- N on O's site in amorphous In-Ga-Zn oxide (In:Ga:Zn = 3:1:2), at an O site originally bonded to In at 2.07 Å, In at 2.13 Å, In at 2.15 Å: r2SCAN (remark: a learned potential made the glass; not checked against measurements, and a related check on crystals missed; a single hole may be bound too weakly; one site in one model; includes a lasting rearrangement of the glass; in a larger cell the conduction band may take its electrons) U_eff 0.87 eV
- Ga vacancy near the interface of Al2O3 on GaN(0001), in GaN, 0.8 Å from interface 1 (GaN (0001), Ga face, against Al2O3), 3 N + 1 O neighbours: TASK (remark: one site in one model; includes a wider rearrangement of the stack; not converged with the cell's size; the same calculation in HSE06 missed its lab check) effective Hubbard correlation energy U of the defect at charge -2 0.22 eV
- extra H atom at an interstitial site near the amorphous Al2O3/amorphous SiO2 interface, d = 3.6 Å from interface 2 into a-SiO2, bonding: 1 O (q = +1), 1 Si (q = -1): r2SCAN (remark: one site in one model; a lower state of another sort isn't counted; the same calculation in HSE06 missed its lab check) effective Hubbard correlation energy U of the defect at charge 0 -1.66 eV
- H_i near the interfaces of HfO2 with a SiO2 interlayer on Si(110), 2.7 Å into the amorphous SiO2 from interface 3, the second interface of SiO2 with HfO2, bonded to 1 O at charge +1, bonded to 1 Hf at charge -1: HISS (remark: one site in one model; its depth differs with its charge; the same calculation in HSE06 missed its lab check) effective Hubbard correlation energy U of the defect at charge 0 -2.13 eV
- O-site N dopant in amorphous InGaZnO (In/Ga/Zn = 10/1/1), O site with d(O–Ga) = 1.87 Å and d(O–In) = 2.19, 2.31 Å in the defect-free cell: r2SCAN (remark: a learned potential made the glass; not checked against measurements, and a related check on crystals missed; a single hole may be bound too weakly; one site in one model; in a larger cell the conduction band may take its electrons) U_eff 0.97 eV
- interface-adjacent O vacancy in the Al2O3/4H-SiC(0001) heterostructure, 0.8 Å into the amorphous Al2O3 from interface 1, the Si face, (0001), of 4H-SiC against Al2O3, at a site bonded to 1 Al + 1 Si: TASK (remark: one site in one model; includes a wider rearrangement of the stack; a lower structure may be missing; the same calculation in HSE06 missed its lab check) effective Hubbard correlation energy U of the defect at charge +1 0.03 eV
- a-Ga-Zn-O (Ga:Zn = 1:5) containing an O_i defect, site optimized at q = 0 to a peroxide unit, with Zn neighbors 1.94 and 2.00 Å from one O and 1.96 and 1.97 Å from the other: HSE06 (remark: a learned potential made the glass; not checked against measurements, and a related check on crystals missed; a single hole may be bound too weakly; one site in one model) U_eff -0.57 eV
- O-site N dopant in amorphous InGaZnO (In/Ga/Zn = 1/2/1), O site with initial bond lengths O–Ga = 1.95 and 1.98 Å, O–Zn = 2.03 Å, O–In = 2.16 Å: HISS (remark: a learned potential made the glass; not checked against measurements, and a related check on crystals missed; a single hole may be bound too weakly; one site in one model) U_eff -1.03 eV
- extra H atom at an interstitial site near the amorphous HfO2/amorphous InGaZn4O7 interface, d = 4.7 Å from interface 1 into a-HfO2, bonding: 1 O (q = +1), 3 Hf (q = -1): HISS (remark: one site in one model; the same calculation in HSE06 missed its lab check) effective Hubbard correlation energy U of the defect at charge 0 -5.84 eV
- a-In-Ga-O (In:Ga = 3:1) containing an O_i defect, at a site where it rests at charge 0 as a peroxide ion, with O bonded to Ga at 2.03 Å, Ga at 2.03 Å, In at 2.22 Å, and O bonded to In at 2.25 Å, In at 2.29 Å: DD-PBE0 (remark: a learned potential made the glass; not checked against measurements, and a related check on crystals missed; a single hole may be bound too weakly; one site in one model) U_eff -1.24 eV
- +2 charged peroxide defect (self-trapped holes) in amorphous indium gallium zinc oxide (In:Ga:Zn = 3:1:1), located within a few Å of an O atom contributing to the VBM, whose bonds were originally 1.87 Å to Zn, 1.92 Å to Ga and 2.03 Å to In: HISS (remark: a learned potential made the glass; not checked against measurements, and a related check on crystals missed; a single hole may be bound too weakly; one site in one model) U_eff -0.26 eV
- extra H atom at an interstitial site near the amorphous ZrO2/amorphous Al2O3 interface, d = 2.8 Å from interface 1 into a-ZrO2, bonding: 1 O (q = +1), 2 Zr (q = -1): r2SCAN (remark: one site in one model; the H stays a proton, with its electrons on the stack's own atoms; its depth differs with its charge; the same calculation in HSE06 missed its lab check) effective Hubbard correlation energy U of the defect at charge 0 -1.37 eV
- near-interface Ge dangling bond backed by three Ge, GeO2 on Ge(111), located in Ge, interface 1 at a distance of 1.0 Å: HISS (remark: one site in one model; the same calculation in HSE06 failed its lab check on Si and SiC) effective Hubbard correlation energy U of the defect at charge 0 0.53 eV
- extra H atom at an interstitial site near the amorphous HfO2/amorphous SiO2 interface, d = 3.8 Å from interface 1 into a-HfO2, bonding: 1 O (q = +1), 3 Hf (q = -1): HSE06 (remark: one site in one model; this method missed its lab check) effective Hubbard correlation energy U of the defect at charge 0 -4.19 eV
- silicon on the hafnium site near the interface of a-HfO2 on a-InGaZnO4, a-HfO2 side, 2.5 Å from interface 2, site with 6 O nearest neighbors: TASK (remark: one site in one model; includes a wider rearrangement of the stack; the same calculation in HSE06 missed its lab check) effective Hubbard correlation energy U of the defect at charge +1 -0.85 eV
- N_O defect in amorphous InGaZnO4 with a low mass density of 4.75 g cm⁻³, at an O site with original bond lengths of 1.86 and 1.89 Å (Ga–O) and 2.23 Å (In–O): HSE06 (relaxed in HSE06) (remark: a learned potential made the glass; not checked against measurements, and a related check on crystals missed; one site in one model; includes a lasting rearrangement of the glass) U_eff -0.61 eV